First-principles data

Within scalar-relativistic r2SCAN, the Ag–Tl pair (neutral atoms, isolated) (lowest electronic state found, relative to the separate atoms) (remark: not checked against measurements; lacks spin-orbit coupling, which matters here) is found to have an interaction energy at a separation of 2 Å of 2.396 eV, an interaction energy at a separation of 2.2 Å of -0.373 eV and an interaction energy at a separation of 2.4 Å of -1.477 eV.

an isolated pair of neutral C and Pd atoms (lowest electronic state found, relative to the separate atoms) was studied in scalar-relativistic CCSD(T) (remark: not checked against measurements), where its interaction energy at a separation of 0.15 Å equals 9087.7 eV, its interaction energy at a separation of 0.2 Å equals 5363.1 eV, its interaction energy at a separation of 0.25 Å equals 3379.5 eV, its interaction energy at a separation of 0.3 Å equals 2210.7 eV, its interaction energy at a separation of 0.35 Å equals 1501.3 eV and its interaction energy at a separation of 0.4 Å equals 1057.9 eV.

the Cs–Hf pair (neutral atoms, isolated) (lowest electronic state found, relative to the separate atoms) was studied in scalar-relativistic PBE0 (remark: not checked against measurements), where its interaction energy at a separation of 0.9 Å equals 480.7 eV, its interaction energy at a separation of 1 Å equals 311.0 eV and its interaction energy at a separation of 1.1 Å equals 205.4 eV.

an isolated pair of neutral Mg and W atoms (lowest electronic state found, relative to the separate atoms) was studied in scalar-relativistic Hartree-Fock (remark: not checked against measurements; lacks spin-orbit coupling, which matters here), where its interaction energy at a separation of 0.9 Å equals 169.8 eV, its interaction energy at a separation of 1 Å equals 113.2 eV, its interaction energy at a separation of 1.1 Å equals 75.88 eV, its interaction energy at a separation of 1.2 Å equals 51.30 eV, its interaction energy at a separation of 1.3 Å equals 35.28 eV and its interaction energy at a separation of 1.4 Å equals 24.91 eV.